Calculations on SbAsN₆ [R3] (ε_[112̄0] = +1%, uniaxial) with DFT (PBEsol) (remark: doubtful) yield a total (electronic + ionic) dielectric constant of 15.9. With DFT (PBEsol), we obtain for ScSbS₂ [P1] (remark: doubtful) a total (electronic + ionic) dielectric constant of 21.5. With DFT (r2SCAN), we obtain for YCd₂SbO₆ [R3] (constrained to the YCd₂AsO₆ lattice) a total (electronic + ionic) dielectric constant of 14.3. With r²SCAN+D3(BJ), we obtain for La₂YScO₆ [P6̄m2] a total (electronic + ionic) dielectric constant of 18.7. With r²SCAN+D3(BJ)-ATM, we obtain for rock-salt aluminium nitride a total (electronic + ionic) dielectric constant of 17.4. Measurements on AlN (wurtzite, P63mc) find a static permittivity of 8.5 (approximate). With DFT (PBEsol), we obtain for Cs₂NaP [P6₃/mmc] (remark: doubtful) a total (electronic + ionic) dielectric constant of 12.4. Calculations on Ba₂SrPbTe₄ [P2/m] with DFT (r2SCAN) yield a total (electronic + ionic) dielectric constant of 21.4. With DFT (PBEsol), we obtain for ScZn2SbO6 [R3] (+3.6% uniaxial strain along [0001], other dimensions held) a total (electronic + ionic) dielectric constant of 24.2. With DFT (r2SCAN), we obtain for Sr₅Te₂S₂Se [C2/m] a total (electronic + ionic) dielectric constant of 11.4. Calculations on RbKLi₂Se₂ [P4mm] with DFT (PBEsol) yield a total (electronic + ionic) dielectric constant of 8.5. Calculations on Sc₄Se₃STe₂ [C2] ((010) in-plane biaxial strain of +2%) with DFT (PBEsol) (remark: doubtful) yield a total (electronic + ionic) dielectric constant of 25.2. With DFT (r2SCAN), we obtain for GaB4As3PSb [P1] a total (electronic + ionic) dielectric constant of 10.9. Calculations on Li₂BaZrO₄ [I4̄2m] with DFT (PBEsol) yield a total (electronic + ionic) dielectric constant of 11.3. Calculations on MgBeGe2P4 [I-4] (on the lattice of MgBeSi2P4) with DFT (PBEsol) (remark: doubtful) yield a total (electronic + ionic) dielectric constant of 12.2. Calculations on SrSc2O4 [Pnma] with DFT (PBEsol) yield a total (electronic + ionic) dielectric constant of 19.9. Calculations on indium orthoniobate [F4̄3m] with r²SCAN+D3(BJ)-ATM yield a total (electronic + ionic) dielectric constant of 4.0. Calculations on Zn₂Ga₃AlO₈ [R3̄m] ((0001) in-plane biaxial strain of +3%) with DFT (PBEsol) yield a total (electronic + ionic) dielectric constant of 12.0. With DFT (PBEsol), we obtain for K₂PtSe₂ [Immm] (constrained to the K₂PtS₂ lattice) a total (electronic + ionic) dielectric constant of 8.8. Calculations on potassium acid fluoride [R3̄m] with r²SCAN+D4 yield a total (electronic + ionic) dielectric constant of 4.9. Calculations on scheelite-type CaMoO4 [I41/a] with DFT (r2SCAN) yield a total (electronic + ionic) dielectric constant of 10.9. As measured, CaMoO4 (I41/a) has a static permittivity of 10.8 (ceramic, microwave frequency). Calculations on Ge₃P₄ [P31c] with DFT (PBEsol) (remark: doubtful) yield a total (electronic + ionic) dielectric constant of 23.6. Calculations on Ba₂ZnH₆ [P3̄m1] ((0001) in-plane biaxial strain of +2.4%) with PBEsol+D3(BJ) yield a total (electronic + ionic) dielectric constant of 15.7. With DFT (PBEsol), we obtain for BaSr₄N₂Te₂ [C2/m] (remark: doubtful) a total (electronic + ionic) dielectric constant of 20.6. With DFT (PBEsol), we obtain for Ba₂SrPbTeS₃ [Pm] a total (electronic + ionic) dielectric constant of 19.1. With DFT (PBEsol), we obtain for MgBi2HfO6 [R3] a total (electronic + ionic) dielectric constant of 39.2. With DFT (r2SCAN), we obtain for Rb2AuLiSe2 [C2/m] a total (electronic + ionic) dielectric constant of 7.7. With DFT (r2SCAN), we obtain for Mg₂ZnO₃ [Cc] (+2.4% equibiaxial strain in (001), other strain components zero) a total (electronic + ionic) dielectric constant of 7.0. With DFT (PBEsol), we obtain for RbLiGeF6 [P312] a total (electronic + ionic) dielectric constant of 5.2. Calculations on Sr3ZnO4 [I-42m] with DFT (PBEsol) yield a total (electronic + ionic) dielectric constant of 12.3. With DFT (PBEsol), we obtain for magnesium hexafluorostannate [Fm3̄m] (P = 16 GPa) a total (electronic + ionic) dielectric constant of 5.5. Calculations on SrLuAgS₃ [Cmcm] with DFT (PBEsol) yield a total (electronic + ionic) dielectric constant of 18.7. Calculations on Mg₂AgGaSe₄ [I4̄2m] (sheared by +1.12% between the [100] and [001] axes) with DFT (PBEsol) yield a total (electronic + ionic) dielectric constant of 9.0.